Compound	Symmetry	Case	Functional	Remark	EA [eV]
Mg4MnSTe4	I-4, No. 82	(100)-oriented surface, 4.9 Å thick layer	HISS	-	3.92
AgGaOS	P21/c, No. 14	(001)-oriented surface, 14.6 Å thick layer	r2SCAN meta-GGA	-	4.53
CaHPZn	P63mc, No. 186	(11-20)-oriented surface, 9.9 Å thick layer	r2SCAN+rVV10	-	2.81
orthorhombic FeO3Y	-	(100)-oriented surface, 5.5 Å thick layer	HSE06 hybrid DFT	doubtful: the run may have ended in a false, metastable or unconverged electronic or spin state	3.90
CaSnSr	F-43m, No. 216	(110)-oriented surface, 10.9 Å thick layer	HSEsol	-	2.67
Ba2Br2HgO2	C2/m, No. 12	(010)-oriented surface, 4.2 Å thick layer	r2SCAN+D4	-	2.15
CdTe3Zn2	Cmc21, No. 36	(100)-oriented surface, 6.6 Å thick layer	DFT-LDA	-	3.70
AgCaF3	R3c, No. 161	(11-20)-oriented surface, 11.9 Å thick layer	HSE06 hybrid DFT	-	2.98
Ag2F8PdSn	P-1, No. 2	(110)-oriented surface, 7.5 Å thick layer	HSE06 hybrid DFT	-	4.85
CdF4Rb2	I4/mmm, No. 139	(001)-oriented surface, 20.7 Å thick layer	DFT (PBEsol)	-	1.93
AgCsS3	C2/c, No. 15	(110)-oriented surface, 10.3 Å thick layer	PBEsol+D3	doubtful: a label or description may not fit the structure that was computed	3.23
4H-Ge	P63/mmc, No. 194	(10-11)-oriented surface, 7.6-Å-thick slab passivated with hydrogen	r2SCAN meta-GGA	-	3.36
LaN2OTa	Pbcm, No. 57	(010)-oriented surface, 5.6 Å thick layer	r2SCAN meta-GGA	-	2.04
ordered Cs0.25Rb0.75Au	R-3m, No. 166	(11-20)-oriented surface, 11.5 Å thick layer	HISS	-	2.41
AuCl4K5	C2/m, No. 12	(010)-oriented surface, 8.9 Å thick layer	DFT-LDA	-	1.91
AlH6LiRb2	Fm-3m, No. 225	(110)-oriented surface, 11.3 Å thick layer	PBEsol+D3(BJ)	-	2.08
AgAsO4Zn	I-4, No. 82	(100)-oriented surface, 12.4 Å thick layer	TASK	-	4.24
Ga6P5Sb	Cm, No. 8	(010)-oriented surface, 17.6 Å thick layer	r2SCAN meta-GGA	-	4.32
HgZnS2	Cm	(010) surface, 9.8 Å film	HISS	-	4.12
ordered FrBr0.4I0.6	C2/m, No. 12	(110)-oriented surface, 10.1 Å thick layer	r2SCAN meta-GGA	-	1.41
Br6CdV2	-	neutral Br vacancy (Vac_{Br}) (next to 3 V) in a sheet, 27-site supercell	r2SCAN meta-GGA	not the ground state	3.38
F8HfSn2	-	Pb on the Sn site (PbSn) in a sheet, 1 in every 8 substituted	HISS	doubtful	1.28
CN2Zn	R-3m, No. 166	(11-20)-oriented surface, 9.7 Å thick layer	HSE06 hybrid DFT	-	3.02
Al2AsB3P4	R3m, No. 160	(11-20)-oriented surface, 3.5 Å thick layer	DFT-LDA	-	4.67